Calculations on Cs4Mn2F11 (space group I4mm) with r2SCAN+U (remark: the magnetic order is undecided) yield a total magnetic moment per atom of 0.41 μB/atom.
Calculations on Ba₂CrS₃ (space group P4/nmm, #129) with r2SCAN yield a total magnetic moment per atom of 0.67 μB/atom.